Q: What does r2SCAN (VASP) give for As_Au at the (111) intrinsic stacking fault in Au (#225) (remark: not checked against measurements)?
A: The E_seg at the site nearest the fault plane, negative for binding is -0.074 eV.

Q: What does RPBE on rescaled r2SCAN cells give for the amorphous form of Ti₄₂C₁₇N₄₁ (spin polarization not included) (remark: not checked against measurements; a learned potential made the glass)?
A: The mass-to-volume ratio is 4.15 g/cm3.

Q: What does r2SCAN molecular dynamics give for the recoil ejection of SiF from the surface of H-passivated Si(111) (one H per top-layer Si) after substitution of F for H at 0.9 nm⁻² (individual trajectory after a 8.119 eV surface-normal kick toward the vacuum on SiF as a whole, linked to the slab by 3 Si–Si bonds, its Si located 1.63 Å below the uppermost atom, 1.15 nm² cell at 0 K)?
A: The local moment μ(SiF) (within atomic spheres, t = 119.8 fs) is 0.29 Bohr magnetons.

Q: What does DLPNO-CCSD(T)/CBS//B3LYP-D4 plus ωB97M-V/SMD solvation give for the wet chemical oxidation of the Ge-Si bond in SiGe (cluster model Ge(SiH₃)(OH)₂-SiH₃) by aqueous H₂O₂ (alternative path (not the lowest found) via multi-step oxidation, 3 extra explicit waters, 1 M etchant) (remark: this method missed its lab check; ωB97M-V's barriers for Ge and SiGe are far above those from measured etch rates)?
A: The Gibbs free energy of activation ΔG‡ at 25 °C for the greatest climb from the reactants or any previously reached minimum is 98.7 kJ mol⁻¹.

Q: What does harmonic transition-state theory on r2SCAN+rVV10//rev-vdW-DF2 give for the reaction Ru(cyclo[C(CHCH3)CHCHCHCH])* → Ru* + cyclo[C(CHCH3)CHCHCHCH]* on Ru(10-11) (remark: the same calculation in rev-vdW-DF2 missed its lab check on barriers)?
A: The lg(k_fwd/s⁻¹) at 200 °C is 10.3, the lg(k_fwd/s⁻¹) at 300 °C is 10.7, the lg(k_fwd/s⁻¹) at 400 °C is 11.1 and the log10 of the site-normalized backward rate constant in s⁻¹ at unit coverages, 300 °C is 8.1.

Q: What does ωB97X-D3(BJ) give for gaseous PdH(acac)⁺ (doublet, rearranged, cation of: (acetylacetonato)hydridopalladium)?
A: The shortest Pd–H distance is 2.932 angstrom and the shortest Pd–O distance is 2.061 angstrom.

Q: What does optB88-vdW//rev-vdW-DF2 give for the reaction 3 IrF6(g) + 19 SiH2I2(g) → Ir3Si5(s) + 9/2 SiF4(g) + 19/2 SiI4(g) + 19 H2(g) (remark: this method missed its lab check, putting depositions too far uphill)?
A: The electronic energy change of the reaction, ΔE is -46.11 eV, the reaction free energy ΔG(T = 200 °C, pi = 1 bar for each gas) is -50.27 eV, the reaction free energy ΔG(T = 300 °C, pi = 1 bar for each gas) is -51.02 eV and the reaction free energy ΔG(T = 400 °C, pi = 1 bar for each gas) is -51.82 eV.

Q: What does LAK on r2SCAN geometries give for an O atom (bonded to 2 Ga and 1 Zn at 1.86 to 2.02 Å) in amorphous In-Ga-Zn oxide (In:Ga:Zn = 2:2:1) (defect-free, quenched sample 5) (remark: such values missed their lab check; a learned potential made the glass)?
A: The electric quadrupole coupling constant C_Q of the O-17 nucleus is 3.28 MHz.

Task: estimate the rev-vdW-DF2 on r2SCAN+rVV10 geometries result for the reaction B-O + H2 → B-H + H-O of one molecule with one B-O bond in B/P co-doped amorphous silica (3 B and 2 P per 14 Si, Si₂₈B₆P₄O₇₅ supercell) (one representative bond, r = 1.37 Å, attacked atom B (neighbors O ×3), leaving atom O (neighbors B ×1, Si ×1, bond angle 138°)) (remark: barely checked against measurements; the glass is a bond-switching model; probably about 0.2 eV too low, to judge by coupled cluster on molecules).
Answer: energy of the transition state with respect to the separated reactants (free molecule and glass) 2.12 eV and reaction barrier measured from the molecule's most stable state beside the bond 2.18 eV

Task: estimate the ωB97M-V//ωB97X-D3(BJ) result for gaseous TaH2 (name: tantalum dihydride) (remark: the doublet is spin-contaminated, so the true gap may differ much; a ground state's spin is unsure).
Answer: doublet-state electronic energy with respect to the quartet state 0.12 eV

Q: What does scalar-relativistic r2SCAN give for a two-atom system of uncharged Li and Ba in free space (lowest electronic state found, positive when Ba carries the partial positive charge)?
A: The dipole at 0.1 Å internuclear separation is 0.30 D, the dipole at 0.125 Å internuclear separation is 0.78 D, the dipole at 0.15 Å internuclear separation is 1.18 D, the dipole at 0.2 Å internuclear separation is 1.46 D, the dipole at 0.25 Å internuclear separation is 1.55 D and the dipole at 0.3 Å internuclear separation is 1.69 D.

Q: What does rev-vdW-DF2 give for an individual In adatom on a bare (1̄11)-oriented monoclinic HfO₂ substrate (not reacted with the substrate) (remark: the same calculation in r2SCAN+rVV10 missed its lab check)?
A: The energy gain on adsorption of an isolated atom, E(slab) + E(free atom) − E(adatom/slab) is 1.32 eV.

Task: estimate the rev-vdW-DF2 result for H₂O adsorbate on Ni-terminated δ-Ni₂Si(100) (lattice axes b < a < c) (remark: this method missed its lab check on binding energies).
Answer: ΔG of adsorption at 200 °C and a pressure of 10 Pa, harmonic adsorbate model 0.40 eV, ΔG of adsorption at 300 °C and a pressure of 10 Pa, harmonic adsorbate model 0.60 eV and ΔG of adsorption at 400 °C and a pressure of 10 Pa, harmonic adsorbate model 0.80 eV

Task: estimate the RPBE on PBEsol geometries result for interstitial Cl at the 60° dislocation with Burgers vector b = 1/2⟨110⟩ in Cu (#225) (Burgers vector b = 1/2⟨110⟩, ξ = ⟨110⟩, glide on (111), linear defect density of 1 per 7.6 Å) (remark: the same calculation in r2SCAN missed its lab check).
Answer: defect–dislocation binding energy, positive for attraction 1.87 eV

Q: What does scalar-relativistic r2SCAN give for an isolated pair of neutral Ti and Pb atoms (lowest electronic state found)?
A: The highest occupied molecular orbital energy at a separation of 2.2 Å is -3.65 eV and the highest occupied molecular orbital energy at a separation of 2.4 Å is -3.99 eV.

Q: What does HSE give for interstitial H near the interfaces of the Hf₀.₅Zr₀.₅O₂/SiO₂/Si(001) structure (1.0 Å into the Si from interface 1, the upper (001) face of Si against SiO₂, bonded to 2 Si at charge +1, bonded to 1 Si at charge -1) (remark: one site in one model; not converged with the cell's size; its depth differs with its charge; this method missed its lab check)?
A: The defect level (+1/-1) above EV of silicon is 0.74 eV, the trap depth below the Si conduction band, +1/-1 transition is 0.39 eV, the ε(+1/-1) − E_VBM, a-SiO₂ is 4.71 eV, the trap depth below the conduction band of amorphous SiO₂, +1/-1 transition is 2.76 eV, the ε(+1/-1) − E_VBM, a-Hf₀.₅Zr₀.₅O₂ is 3.85 eV and the trap depth below the conduction band of amorphous Hf₀.₅Zr₀.₅O₂, +1/-1 transition is 1.46 eV.

Q: What does r2SCAN+rVV10 give for wurtzite ZnO(0001), hydroxylated (5.6 bridging OH nm⁻²), after HCl uptake of 3.7 nm⁻² (1.08 nm² supercell) (remark: a rebuilt layer, which a real surface needn't reach; the polar slab has an unscreened field)?
A: The mean atoms-in-molecules (AIM) charge by Bader partitioning for added Cl with Zn coordination number 1 is -0.68 e and the mean Cl-Zn bond distance for added Cl coordinated to 1 Zn is 2.272 angstrom.

Task: estimate the PBEsol + Boltzmann transport with a constant relaxation time result for CaPdIn₄ (#63) (r2SCAN-relaxed structure, a < c < b) (remark: the same calculation in r2SCAN missed its lab check on Hall coefficients for a constant mean free path).
Answer: ordinary low-field Hall coefficient RH for B ∥ a at 295 K (negative for electrons) 0.929 ×10⁻¹⁰ m³/C, initial slope dρ_H/dB of the ordinary Hall resistivity for B ∥ b at 295 K (negative if electron-like) 0.422 ×10⁻¹⁰ m³/C, low-field ordinary RH (295 K, H ∥ c) 2.75 ×10⁻¹⁰ m³/C and orientation-averaged normal Hall coefficient at 295 K (low field, negative for n-type conduction) 1.37 ×10⁻¹⁰ m³/C

Q: What does scalar-relativistic CCSD(T) give for a two-atom system of uncharged Mo and Ru in free space (ΔE = E_pair − ΣE_atom, lowest electronic state identified) (remark: not checked against measurements)?
A: The pair potential V(r) at r = 0.45 Å is 3683.5 eV, the pair potential V(r) at r = 0.5 Å is 2669.6 eV, the pair potential V(r) at r = 0.6 Å is 1514.6 eV, the pair potential V(r) at r = 0.7 Å is 898.6 eV, the pair potential V(r) at r = 0.8 Å is 527.1 eV and the pair potential V(r) at r = 0.9 Å is 306.3 eV.

Q: What does optB88-vdW//rev-vdW-DF2 give for an adsorbate layer of NH on Mo₃Si(110) with Si termination (supercell area of 1.35 nm²) (remark: not checked against measurements)?
A: The mean reaction energy per adsorbate for forming the adlayer from NH₃(g) and H₂(g), at 0.7 nm⁻² is -0.42 eV, the mean reaction energy per adsorbate for forming the adlayer from NH₃(g) and H₂(g), at 3.0 nm⁻² is -0.48 eV, the mean reaction energy per adsorbate for forming the adlayer from NH₃(g) and H₂(g), at 5.9 nm⁻² is -0.49 eV and the mean reaction energy per adsorbate for forming the adlayer from NH₃(g) and H₂(g), at 8.9 nm⁻² is -0.40 eV.

Q: What does r²SCAN give for an O atom (bonded to 2 In, 1 Ga and 1 Zn; 3.57 Å from the defect) at an O vacancy (charge 0; the missing O was bonded to 2 In and 2 Ga; nearest metals Ga at 1.7 Å, In at 1.8 Å, In at 2.4 Å, Ga at 2.5 Å and In at 3.3 Å) in a-InGaZnO₄ at a low density of 5.53 g/cm³ (remark: not checked against measurements; a learned potential made the glass; with the core hole its sign may differ)?
A: The O 1s XPS binding energy shift (initial-state approximation) referenced to the mean of all O sites in the defect-free film is 0.02 eV and the initial-state chemical shift of the O 1s XPS binding energy from the same atom's defect-free value is -0.16 eV.

Q: What does ωB97M-V//ωB97X-D3(BJ) give for the gas-phase dissociation HfCl2(NMe2)2⁺ → HfCl2(NMe2)⁺ + NMe2 (remark: not checked against measurements)?
A: The ΔE of dissociation at 0 K is 3.06 eV.

Q: What does RPBE//r2SCAN+rVV10 give for the removal of one surface atom as AlF3(g) on Al(111) surface carrying 14.5 adsorbed fluorine atoms per nm², with no termination before adsorption (0.83 nm² supercell) (remark: not checked against measurements; a rebuilt layer, which a real surface needn't reach; an upper bound)?
A: The ΔE_removal at the most favorable site found, with any ligands drawn from the surface is 1.19 eV.

Task: estimate the PBE0-D3(BJ) result for the gas-phase reaction GeCl3(NEt2) → GeCl3(NHEt) + C2H4 (remark: not checked against measurements).
Answer: enthalpy of activation at 298 K (one step) 284.9 kJ mol⁻¹ and entropy of activation at 298 K and 1 bar (one step) -1 J/(mol K)